Calculated properties

formula & case & method & remark & result \\
\hline
pristine (100) surface of TiN & reaction Ru(tmm)(CO)3 → Ru(tmm)(CO)2* + CO* (Ru(tmm)(CO)3 = tricarbonyl(trimethylenemethane)ruthenium) at a full inhibitor layer of 1,3-diisopropylimidazol-2-ylidene (bound by IiPr → C9H15N2* + ½ H2; 1.7 per nm²), 1.78 nm² cell, gas at 10 Pa & transition-state theory on optB88-vdW//r²SCAN+rVV10 & not checked against measurements; from a constrained structure, not a true saddle; its electronic state is in doubt; with estimated vibrations & Arrhenius activation energy of the reaction from the adsorbed state (250 °C) 1.08 eV; log10 of the rate constant of the reaction from the adsorbed state in s⁻¹ (250 °C) 2.7; log10 of the reverse rate constant in s⁻¹ (250 °C) 8.5; log10 of the forward rate per site in s⁻¹, ignoring the reverse reaction (250 °C) -3.0 \\
α-cristobalite SiO2(101) with 4.9 single silanols per nm² & reaction O-[C3H9Si]* + HfCl4 → O-HfCl3* + [C3H9Si]Cl at a full inhibitor layer of (dimethylamino)trimethylsilane (bound by SiMe3(NMe2) + H* → SiC3H9* + C2H7N; 2.5 per nm²), less one molecule per cell,, 1.63 nm² cell, gas at 10 Pa & transition-state theory on rev-vdW-DF2//r²SCAN+rVV10 & not checked against measurements; with estimated vibrations & log10 of the rate constant of the reaction from the adsorbed state in s⁻¹ (250 °C) -7.2 \\
bare W(110) surface & reaction [C4H9S]* + Hf(OtBu)4 → OtBu* + [C4H9S]Hf(OtBu)3 (Hf(OtBu)4 = tetrakis(tert-butoxo)hafnium) at a full inhibitor layer of butanethiol (bound by BuSH → C4H9S* + ½ H2; 6.1 per nm²), 1.48 nm² cell, gas at 10 Pa & transition-state theory on r²SCAN+rVV10 & not checked against measurements; a surface atom is drawn up, over an unknown barrier; an inhibitor lifts off the surface, over an unknown barrier; from a constrained structure, not a true saddle; the final products' energy is unknown; with estimated vibrations & log10 of the net rate per site in s⁻¹, ignoring competing reactions (150 °C) -105.1; log10 of the net rate per site in s⁻¹, ignoring competing reactions (250 °C) -86.4; log10 of the net rate per site in s⁻¹, ignoring competing reactions (350 °C) -73.7 \\
hydroxylated m-HfO2(-111) (2.3 terminal OH/nm², 2.3 bridging OH/nm²) & reaction O-H* + RuCp2 → O-Ru(C5H5)* + CpH (RuCp2 = bis(cyclopentadienyl)ruthenium), 1.31 nm² cell, gas at 10 Pa & transition-state theory on rev-vdW-DF2//r²SCAN+rVV10 & this method missed its lab check on sticking probabilities; an upper limit; the reference surface relaxed to a lower form & log10 of the net rate per site in s⁻¹, ignoring competing reactions (150 °C) -14.6; log10 of the net rate per site in s⁻¹, ignoring competing reactions (250 °C) -11.9; log10 of the net rate per site in s⁻¹, ignoring competing reactions (350 °C) -10.0; log10 of the net rate per site in s⁻¹, ignoring competing reactions (450 °C) -8.6 \\
bare Cu(111) surface & reaction [C8H17O3P]H* + RuO4 → [C8H17O3P]ORuO2(OH)* at a full inhibitor layer of octylphosphonic acid (bound by OctPO3H2 → PC8H18O3* + ½ H2; 5.4 per nm²), 1.48 nm² cell & r²SCAN+rVV10 & not checked against measurements & transition-state energy (relative to the separated reactants) 0.63 eV; activation barrier (from the adsorbed state) 1.13 eV; reaction energy (from the separated reactants to the adsorbed products) -1.24 eV \\
bare Ru(0001) surface & reaction HfCp(NMe2)3 → C11H22HfN3* + H* (by C-H scission; HfCp(NMe2)3 = (cyclopentadienyl)tris(dimethylamido)hafnium) at a full inhibitor layer of butyl(dimethylamino)dimethylsilane (bound by SiMe2(nBu)(NMe2) → SiC8H20N* + ½ H2; 1.9 per nm²), 1.57 nm² cell & rev-vdW-DF2//r²SCAN+rVV10 & not checked against measurements; a product has no bond to the surface, and might desorb; the inhibitors move aside, over an unknown barrier & reaction energy (from the separated reactants to the adsorbed products) 0.08 eV \\